DFT results

transition-state theory on optB88-vdW//r²SCAN+rVV10 run on amorphous HfO2 with 6.7 OH per nm², reaction OH* + OctSH → C8H17S* + H2O (OctSH = 1-octanethiol), 2.39 nm² cell, gas at 10 Pa (remark: not checked against measurements; one patch of a glass that a learned potential made) finished: k_B T² d ln k_des/dT for the gaseous product at 250 °C = 0.83 eV, base-10 logarithm of the product desorption rate constant in s⁻¹ at 250 °C = 8.7
transition-state theory on ωB97M-V//r²SCAN+rVV10 run on a-SiO₂ (4.1 OH/nm²), reaction C7H5O2* + H* → PhCOOH at a full inhibitor layer of benzoic acid (bound by PhCOOH + OH* → C7H5O2* + H2O; 3.4 per nm²), simulation cell cross-section 1.45 nm² (remark: r2SCAN+rVV10 missed its lab check on layers' densities and losses; one patch of a glass that a learned potential made; the slab has a lower form; with estimated vibrations) finished: k_B T² d ln k_des/dT for the gaseous product at 250 °C = 0.91 eV, base-10 logarithm of the product desorption rate constant in s⁻¹ at 250 °C = 8.5
transition-state theory on optB88-vdW//r²SCAN+rVV10 run on β-Si3N4(0001) with 6.0 OH and 6.0 NH per nm², carrying the product of O-H* + Ru(dmpd)2 → O-Ru(dmpd)* + Hdmpd, reaction Ru(dmpd)* + H2 → RuH* + Hdmpd, supercell area 1.50 nm², p_gas = 10 Pa (remark: not checked against measurements; the precursor's own reaction is doubtful; the slab has a lower form) finished: k_B T² d ln k_des/dT for the gaseous product at 250 °C = 2.93 eV, base-10 logarithm of the product desorption rate constant in s⁻¹ at 250 °C = -7.4